Calculated properties

[DFT-r2SCAN] Li2MgRuO4 in P2/m, monoclinic: max. atomic spin moment ms = 1.262 μ_B
[DFT-r2SCAN] YWN3 in Pmc21, neutral N interstitial, 30-atom cell, from the pure elements: ΔEf = 2.91 eV
[SevenNet-l3i5 (machine-learned potential)] Sc5BiTe4 in Immm, orthorhombic: volume = 25.8 Å3/atom
[DFT-PBEsol] La4Pt3Cu in Pmm2, neutral Cu interstitial, 32-atom cell, from the pure elements: ΔEf = 0.81 eV